Simulation summary

GaPO4 (C2), temperature: 1200 by PET-MAD corrected by r2SCAN -> average linear CTE (300–1200 K, MD with a DFT-corrected MLIP) 6.2 ppm/°C, magnitude of the mean linear thermal expansion coefficient from 300 to 1200 K 6.2 ppm/°C